According to r²SCAN+rVV10, FeCr2Se4 in No. 12 has a total magnetic moment per atom of 0.0 μ_B/atom. At the r2SCAN meta-GGA level, fcc Cu shows a total magnetic moment per atom of 0.0 μ_B/atom.